With rev-vdW-DF2, we obtain for CH3CH2C adsorbed on the (010) surface of ScSi with mixed Sc/Si termination (lattice parameters c < a < b) (remark: the program warned about an electronic state) a d(C_ads–Si_surf), shortest of 2.02 angstrom, a d(C_ads–Sc_surf), shortest of 2.22 angstrom, a d(H_ads–Sc_surf), shortest of 2.19 angstrom, a length of the longest C-C bond within the adsorbed species of 1.53 angstrom and a longest C–H bond in the adsorbed species of 1.15 angstrom.

With rev-vdW-DF2, we obtain for CH2CC adspecies on the Si-terminated (011) surface of IrSi (cell axes b < a < c) a d(C_ads–Si_surf), shortest of 1.80 angstrom, a d(C_ads–Ir_surf), shortest of 2.10 angstrom, a length of the longest C-C bond within the adsorbed species of 1.45 angstrom and an intra-adsorbate C–H bond length of 1.09 angstrom.

Calculations on CNH2 adsorbed on Si-terminated MnP-type RhSi(011) (axes b < a < c) with rev-vdW-DF2 yield a d(C_ads–Si_surf), shortest of 1.84 angstrom, a d(C_ads–Rh_surf), shortest of 2.00 angstrom, an intra-adsorbate C–N bond length of 1.31 angstrom and an intra-adsorbate N–H bond length of 1.02 angstrom.

Calculations on chd adsorbed on Si-terminated C54-TiSi2(111) (chd: 1,3-cyclohexadiene) with rev-vdW-DF2 yield a d(C_ads–Si_surf), shortest of 1.93 angstrom and a length of the longest C-C bond within the adsorbed species of 1.55 angstrom.

With rev-vdW-DF2, we obtain for adsorbed CH2CHCH on Si-terminated CoSi2(111) a d(C_ads–Si_surf), shortest of 1.86 angstrom, a d(C_ads–Co_surf), shortest of 2.10 angstrom, an intra-adsorbate C–H bond length of 1.10 angstrom and a length of the longest C-C bond within the adsorbed species of 1.49 angstrom.

With rev-vdW-DF2, we obtain for CF adsorbed on bare NiSi(010), in the setting Pnma, whose b is the shortest axis (coverage 0.89 per nm², intact) (remark: the thin slab distorts; the surface is metastable, as it has a lower form; a bond of the surface opens) a length of the shortest adsorbate-to-surface C-Si bond of 1.88 angstrom.

Calculations on CHCHCHCHC adspecies on the Si-terminated (011) surface of PtSi (cell axes b < a < c) with rev-vdW-DF2 (remark: the surface itself rearranges) yield a d(C_ads–Si_surf), shortest of 1.81 angstrom, a length of the longest C-C bond within the adsorbed species of 1.42 angstrom and a longest C–H bond in the adsorbed species of 1.10 angstrom.

With rev-vdW-DF2, we obtain for adsorbed CHCHCHCCH on Si-terminated NiSi2(111) a d(C_ads–Si_surf), shortest of 1.87 angstrom, a d(C_ads–Ni_surf), shortest of 2.13 angstrom, an intra-adsorbate C–H bond length of 1.10 angstrom and a length of the longest C-C bond within the adsorbed species of 1.45 angstrom.

With rev-vdW-DF2, we obtain for the CH3CHCH adsorbate on the Co/Si-terminated CoSi(100) facet a d(C_ads–Si_surf), shortest of 1.88 angstrom, a d(C_ads–Co_surf), shortest of 2.05 angstrom, an intra-adsorbate C–H bond length of 1.10 angstrom and a length of the longest C-C bond within the adsorbed species of 1.50 angstrom.

With rev-vdW-DF2, we obtain for cyclo[CH2CH2CH2CH2CHCH] on Si-terminated tetragonal WSi2(112) a d(C_ads–Si_surf), shortest of 1.91 angstrom and a length of the longest C-C bond within the adsorbed species of 1.54 angstrom.

With r2SCAN+rVV10, we obtain for 1,3-dimethylimidazol-2-ylidene adsorbed on amorphous SiO2 with 4.1 Si-CH3 per nm² (associative (non-dissociative) adsorption at 0.69 nm⁻²) (remark: one small patch, and a learned potential made the glass) a length of the shortest adsorbate-to-surface C-Si bond of 2.02 angstrom and a largest-magnitude change in C-N bond length on adsorption (signed) of 0.011 angstrom.

With rev-vdW-DF2, we obtain for cyclo[CH2CH2CH2CH2CH2CH] adsorbed on Mo/Si-terminated tetragonal MoSi2(110) a d(C_ads–Si_surf), shortest of 1.97 angstrom, a d(H_ads–Mo_surf), shortest of 2.13 angstrom and a length of the longest C-C bond within the adsorbed species of 1.54 angstrom.

Calculations on cyclic CH2CH2CH2CHCH adsorbed on Si-terminated Mo5Si3(110) with rev-vdW-DF2 yield a d(C_ads–Si_surf), shortest of 1.93 angstrom and a length of the longest C-C bond within the adsorbed species of 1.56 angstrom.

Calculations on CH3C(O)CHC(CH2)O(ads) on Si-precovered Ru(0001) with an Si areal density of 15.7 × 10^14 cm⁻² (simulation cell of 1.59 nm² in the surface plane) with rev-vdW-DF2 (remark: the search may have missed a lower arrangement of the layer) yield a d(C_ads–Si_surf), shortest of 2.00 angstrom, a d(O_ads–Si_surf), shortest of 1.68 angstrom, a length of the longest C-C bond within the adsorbed species of 1.54 angstrom and a longest C–O bond in the adsorbed species of 1.46 angstrom.

Calculations on adsorbed SiC on Si-terminated TaSi2(10-12) with rev-vdW-DF2 yield a d(C_ads–Si_surf), shortest of 1.87 angstrom, a d(C_ads–Ta_surf), shortest of 2.28 angstrom, a shortest Si-Si bond length at the adsorbate/surface interface of 2.42 angstrom, a d(Si_ads–Ta_surf), shortest of 2.63 angstrom and an intra-adsorbate C–Si bond length of 1.88 angstrom.

Calculations on CH3 adsorbed on clean Si(100)-(2×2), primitive cell, buckled dimers (associative (non-dissociative) adsorption at 0.85 nm⁻²) with r2SCAN+rVV10 yield a length of the shortest adsorbate-to-surface C-Si bond of 1.88 angstrom and a largest-magnitude change in C-H bond length on adsorption (signed) of 0.015 angstrom.

Calculations on CH3C(C)OH adsorbed on Ru/Si-terminated CsCl-type RuSi(110) with rev-vdW-DF2 yield a d(C_ads–Si_surf), shortest of 1.83 angstrom, a d(C_ads–Ru_surf), shortest of 2.09 angstrom, a length of the longest C-C bond within the adsorbed species of 1.49 angstrom, an intra-adsorbate C–H bond length of 1.10 angstrom, an intra-adsorbate C–O bond length of 1.34 angstrom and an intra-adsorbate O–H bond length of 0.99 angstrom.

With rev-vdW-DF2, we obtain for CH3CH2CHC adsorbed on Si-terminated ZrSi2(021) (axes c < a < b) a d(C_ads–Si_surf), shortest of 1.85 angstrom, a d(C_ads–Zr_surf), shortest of 2.33 angstrom and a length of the longest C-C bond within the adsorbed species of 1.53 angstrom.